Calculated properties

* C49 zirconium disilicide (021)/rhombohedral thallium bismuth sulfide (0001) Schottky contact: r2SCAN+rVV10 with HSE06 band edges (remark: this method failed a lab check: a barrier's change between two metals on one substrate) n-type barrier height -0.10 eV
* WSi2 on Cd2SeTe(001): r2SCAN with HSE06 band edges (remark: this method failed a lab check: a barrier's change between two contacts on one III–V crystal; this method failed a lab check: a barrier's change between two nitrides or other such compounds on Si or Ge) n-type barrier height 0.08 eV
* tetragonal tantalum arsenide (103)/eulytite-type bismuth germanate (110) Schottky contact: r2SCAN+rVV10 with HSE06 band edges (remark: this method failed a lab check: a barrier's change between two metals on one substrate) n-type barrier height 1.59 eV
* Fddd TiSi2(001) on I4mm Pb2ZrTiO6(110) [perovskite (100)]: r2SCAN+rVV10 with HSE06 band edges (remark: this method failed a lab check: a barrier's change between two metals on one substrate) n-type barrier height 0.54 eV, p-type barrier height 2.57 eV
* silicon nitride (10−10) (α-silicon nitride structure)–antimony (0001) interface: r2SCAN+rVV10 with HSE06 band edges n-type barrier height 3.24 eV
* cubic Pd<sub>3</sub>Sn (111)/rhombohedral Ge<sub>4</sub>As<sub>2</sub>Te<sub>7</sub> (0001) Schottky contact: r2SCAN+rVV10 with HSE06 band edges (remark: this method failed a lab check: a barrier's change between two metals on one substrate) n-type barrier height 0.05 eV
* CdZnTe<sub>2</sub> (110)/tungsten interface: r2SCAN with HSE06 band edges (remark: this method failed a lab check: a barrier's change between two contacts on one III–V crystal; this method failed a lab check: a barrier's change between two nitrides or other such compounds on Si or Ge) n-type barrier height 0.27 eV, p-type barrier height 1.21 eV
* InGaP<sub>2</sub> (110)/Nb<sub>3</sub>Ir interface: r2SCAN with HSE06 band edges (remark: this method failed its lab check) n-type barrier height 0.42 eV
* monolayer PbI2 on 1T-TaSe2: r2SCAN+rVV10 with HSE06 band edges (remark: this method failed a lab check: a barrier's change between two contacts, against spectra) n-type barrier height 0.643 eV
* cubic actinium dihydride (111)/rhombohedral chromium germanium telluride (0001) Schottky contact: r2SCAN+rVV10 with HSE06 band edges (remark: this method failed a lab check: a barrier's change between two metals on one substrate) n-type barrier height 0.23 eV, p-type barrier height 0.32 eV
* a-Ti<sub>0.8</sub>Ta<sub>0.2</sub>O<sub>2.1</sub> gate dielectric on silicon: r2SCAN with hybrid band edges (remark: a learned potential made the glass; this method failed its lab check) conduction band offset (Ti<sub>0.8</sub>Ta<sub>0.2</sub>O<sub>2.1</sub> relative to Si) 0.443 eV
* AlGaN<sub>2</sub> (10-10)/V<sub>3</sub>Ir interface: r2SCAN with HSE06 band edges (remark: this method failed its lab check) n-type barrier height 1.65 eV, p-type barrier height 2.53 eV
* a-Al<sub>0.9</sub>Sc<sub>0.1</sub>O<sub>1.5</sub> gate dielectric on 4H-SiC: r2SCAN with hybrid band edges (remark: a learned potential made the glass; this method failed a lab check: barrier for electrons) conduction band offset (Al<sub>0.9</sub>Sc<sub>0.1</sub>O<sub>1.5</sub> relative to 4H-SiC) 1.259 eV
* monolayer Bi2Se3 on As(0001): r2SCAN+rVV10 with HSE06 band edges (remark: this method failed a lab check: a barrier's change between two contacts, against spectra) n-type barrier height -0.813 eV
* InAlAs<sub>2</sub> (001)/thallium interface: r2SCAN with HSE06 band edges (remark: this method failed a lab check: a barrier's change between two contacts on one III–V crystal; this method failed a lab check: a barrier's change between two nitrides or other such compounds on Si or Ge) n-type barrier height 0.75 eV, p-type barrier height 0.61 eV
* InGaP<sub>2</sub> (110)/PdCu interface: r2SCAN with HSE06 band edges (remark: this method failed its lab check) n-type barrier height 0.98 eV, p-type barrier height 0.76 eV
* hexagonal nickel arsenide (10-11)/orthorhombic indium monosulfide (100) Schottky contact: r2SCAN+rVV10 with HSE06 band edges (remark: this method failed a lab check: a barrier's change between two metals on one substrate) n-type barrier height 0.04 eV
* ML bismuth oxyiodide contacted by 1T-TaS<sub>2</sub>: r2SCAN+rVV10 with HSE06 band edges (remark: this method failed a lab check: a barrier's change between two contacts, against spectra) n-type barrier height 0.367 eV
* Tl(0001) on SiO2(111) (α-cristobalite structure): r2SCAN+rVV10 with HSE06 band edges n-type barrier height 1.79 eV
* silicon nitride (10−10) (α-silicon nitride structure)–copper (111) interface: r2SCAN+rVV10 with HSE06 band edges n-type barrier height 4.23 eV
* orthorhombic Fe<sub>3</sub>Al<sub>2</sub>Si<sub>4</sub> (010)/cubic cesium lead fluoride (100) Schottky contact: r2SCAN+rVV10 with HSE06 band edges (remark: this method failed a lab check: a barrier's change between two metals on one substrate) n-type barrier height 1.96 eV
* ML bismuth oxybromide contacted by rhodium (111): r2SCAN+rVV10 with HSE06 band edges (remark: this method failed a lab check: a barrier's change between two contacts, against spectra) n-type barrier height -0.429 eV
* Cd<sub>2</sub>SeTe (001)/Ti<sub>3</sub>Au interface: r2SCAN with HSE06 band edges (remark: this method failed its lab check) n-type barrier height -0.09 eV
* I41md NbAs(001) on P4/nmm BaHCl(001): r2SCAN+rVV10 with HSE06 band edges (remark: this method failed a lab check: a barrier's change between two metals on one substrate) n-type barrier height 2.52 eV, p-type barrier height 1.91 eV